At the HSE06 on r²SCAN geometries level, a Ga atom (neighbours O at 1.82, 1.82, 1.85 and 1.91 Å; nearest metal In at 2.99 Å; 2.52 Å from the defect) at interstitial H (charge +1; as a hydroxyl; nearest metals Zn at 2.4 Å, Ga at 2.5 Å, Ga at 2.5 Å, In at 2.6 Å and In at 3.0 Å) in low-density amorphous structure of InGaZnO4 at 5.53 grams per cubic centimetre (remark: such values missed their lab check; a learned potential made the glass; the sign means little, as η is near 1) shows a ⁷¹Ga quadrupole coupling constant (C_Q) of 20.1 MHz and an electric field gradient asymmetry parameter of 0.89.